Computed values

* AgZnInSe3 (space group Cm, no. 8), fixed AgCdInSe3 cell: r2SCAN mean distance to the nearest neighbour 2.561 Å, mean distance from the Zn site to its 4 nearest neighbours 2.536 Å